With GGA-PBEsol, we obtain for the band of the torsion of OH bonded to Si (one mode per cell) at the reacting site after the step O-SiMe3* + Sn(NMe2)4 → O-Sn(NMe2)3* + SiMe3(NMe2) (earlier: SiMe3(NMe2) binds at O-H and loses NMe2 as HNMe2) on SiO2(101) (α-cristobalite, 4.9 single silanols/nm²) (1.6 nm² cell) (remark: not checked against measurements; the product may have lower forms) an infrared intensity per cell for polarization perpendicular to the surface of 53 km/mol. Calculations on the band of the O-H stretch of OH bonded to Ga and In (one mode per cell) at the reacting site before the step O-SiH2(NEt2)* + H2O → O-SiH2(OH)* + HNEt2 (earlier: SiH2(NEt2)2 binds at O-H and loses NEt2 as HNEt2) on amorphous InGaZnO4 surface with 6.9 OH groups per nm² (1.2 nm² cell) with r2SCAN+rVV10 (remark: not checked against measurements; one small patch, and a learned potential made the glass) yield an infrared intensity per cell for polarization perpendicular to the surface of 16 km/mol. Calculations on the band of the N-C stretch of CH3 bonded to N (mixed with the C-C stretch of CH3 bonded to C; N-C stretch of CH2 bonded to C and N; 2 modes per cell) at the reacting site after the step N-H* + Hf(NEtMe)4 → N-Hf(NEtMe)3* + HNEtMe on Si(100)-(2×1) with 0.5 ML NH2 and 0.5 ML H (one of each on every dimer, NH2 all on one side of the row) (1.2 nm² cell) with GGA-PBEsol (remark: not checked against measurements; the product may have lower forms) yield an infrared intensity per cell for polarization perpendicular to the surface of 17 km/mol. Calculations on the band of the skeletal bend at CH bonded to two C and Hf (mixed with the bend of CH bonded to two C and Hf; 2 modes per cell) at the reacting site after the step N-H* + Hf(MeCp)2Me(OMe) → N-Hf(MeCp)2(OMe)* + CH4 on β-Si3N4(0001) surface terminated with 6.0 NH2 and 6.0 NH per nm² (1.5 nm² cell) with GGA-PBEsol (remark: not checked against measurements; the product may have lower forms) yield an infrared intensity per cell for polarization perpendicular to the surface of 6.3 km/mol. With GGA-PBEsol, we obtain for the band of the skeletal bend at N bonded to two C, Hf and Ru (one mode per cell) at the reacting site after the step Hf(NMe2)4 → Hf(NMe2)3* + NMe2* on Ru(0001) with hcp-site O at one-quarter-monolayer coverage in a (2×2) arrangement (1.0 nm² cell) (remark: not checked against measurements; the product may have lower forms) an infrared intensity per cell for polarization perpendicular to the surface of 1.3 km/mol.